Computed values

At the r2SCAN+U shifted to the HSE06 gap level, monoclinic KGeWO5 [C2/c, no. 15] shows a direct absorption at 589 nm of 4.5 per μm. According to r2SCAN+rVV10 shifted to the HSE06 gap, monoclinic C12H4Br4O2 [P21/c, no. 14] has a direct absorption at 589 nm of 34 per μm. At the r2SCAN+rVV10 shifted to the HSE06 gap level, orthorhombic Cs2InSb [Amm2, no. 38] shows a direct absorption at 589 nm of 14 per μm. At the r2SCAN shifted to the HSE06 gap level, monoclinic NaRuO2F2 [P21/c, no. 14] shows a direct absorption at 589 nm of 18 per μm. At the r2SCAN shifted to the HSE06 gap level, Li2AgTcCl8 [C2/m] shows a direct absorption at 589 nm of 15 per μm. At the r2SCAN+U shifted to the HSE06 gap level, monoclinic NiSn3F9 [Cc, no. 9] shows a direct absorption at 589 nm of 0.40 per μm. According to r2SCAN shifted to the HSE06 gap, monoclinic Au3O2(CO3)2 [P21/c, no. 14] has a direct absorption at 589 nm of 30 per μm. According to r2SCAN shifted to the HSE06 gap, orthorhombic Rb3AgSi4 [Pmmn, no. 59] has a direct absorption at 589 nm of 10 per μm. At the r2SCAN shifted to the HSE06 gap level, monoclinic K2Cu3RhF12 [C2, no. 5] shows a direct absorption at 589 nm of 31 per μm. According to r2SCAN shifted to the HSE06 gap, trigonal NaIrIO6 [P312, no. 149] has a direct absorption at 589 nm of 15 per μm. At the r2SCAN+U+rVV10 shifted to the HSE06 gap level, CrH2Cl6 [C2/c] shows a direct absorption at 589 nm of 8.3 per μm. At the r2SCAN shifted to the HSE06 gap level, monoclinic Sc2TiS4 [C2/m, no. 12] shows a direct absorption at 589 nm of 45 per μm. According to r2SCAN+rVV10 shifted to the HSE06 gap, monoclinic RbNpCl4 [C2/c, no. 15] has a direct absorption at 589 nm of 5.5 per μm. At the r2SCAN shifted to the HSE06 gap level, orthorhombic Na2CuP [Cmcm, no. 63] shows a direct absorption at 589 nm of 35 per μm. According to r2SCAN shifted to the HSE06 gap, rhombohedral K3PbIrO6 [R-3c, no. 167] has a direct absorption at 589 nm of 13 per μm. At the r2SCAN shifted to the HSE06 gap level, monoclinic Ba2Cu3O6 [P2/m, no. 10] shows a direct absorption at 589 nm of 46 per μm.